Calculated properties

clean monoclinic ZrO2(-111) surface, surface Zr atom (bonded to 6 O, and to N of the adsorbate; 1.4 Å below the adsorbate-free surface's top heavy atom) beside intact adsorbed NF3, 0.75 nm⁻² coverage / r2SCAN ΔSCF on r2SCAN+rVV10 geometries (remark: its lab check passed, but had no case like this; its calibration, in a metal, may not carry over; at best metastable, as a reacted form is lower; less sure for a transition metal in a compound) / Zr 3d5/2 core-level binding energy (CLBE, from the surface's pre-adsorption vacuum level, aligned to one measured peak) 186.77 eV